crystal & symmetry & theory & result \\
\hline
CrFe₂CoP₂ & No. 26 & r2SCAN & compression modulus 152 GPa \\
LaMnC & P4/nmm & r2SCAN+rVV10 & electron occupation of the 2p subshell per carbon atom 3.3; C 2p-band center vs. EF (occupied states) -3.91 eV \\
Na₃Sc₂InSe₆ & No. 12 & r2SCAN & average QTAIM atomic volume of Na 9.5 Å3; average QTAIM atomic volume of Sc 10.9 Å3; average QTAIM atomic volume of In 16.5 Å3; average QTAIM atomic volume of Se 35.7 Å3 \\
GaGeCl & No. 63 & r2SCAN+rVV10 & Bader partial charge averaged over Ga sites 0.81 e; Bader partial charge averaged over Ge sites -0.20 e; Bader partial charge averaged over Cl sites -0.61 e \\
C40H26Br2 & C2 & r2SCAN+rVV10 & hole eff. mass (7° from a) 1.3 m_e; b-axis hole effective mass 10 m_e; hole effective mass at 7° from the c* axis 16 m_e \\
BaTi6O13 & P-1 & r2SCAN & electron effective mass m* 5.70 m_e \\
MgVFe4 & F-43m & r2SCAN & C11 209 GPa; C12 77.2 GPa; C44 94.8 GPa \\
Sr2Y4Sb3N2 & I4/mmm & r2SCAN+rVV10 & 4d-projected local density of states at the Fermi level per eV per strontium atom 0.10; 4d-projected local density of states at the Fermi level per eV per yttrium atom 0.54; 5s-projected local density of states at the Fermi level per eV per antimony atom 0.003; 5p-projected local density of states at the Fermi level per eV per antimony atom 0.053; 2p-projected local density of states at the Fermi level per eV per nitrogen atom 0.035 \\
CaAg₂F₈ & No. 97 & r2SCAN & distance to the convex hull 6 meV/atom; cohesive energy per atom 3.39 eV/atom; density ρ 4.24 g cm⁻³ \\
PuFeH₅ & No. 71 & r2SCAN & magnetic moment 0.6 μ_B/atom \\
Sr₃Co₂O₄Cl₂ & No. 139 & r2SCAN+U & Bader partial charge averaged over Sr sites 1.59 e; Bader partial charge averaged over Co sites 1.22 e; Bader partial charge averaged over O sites -1.39 e; Bader partial charge averaged over Cl sites -0.82 e \\
BaPt₂Se₃ & No. 92 & r2SCAN+rVV10 & electron effective mass m* 0.87 m_e \\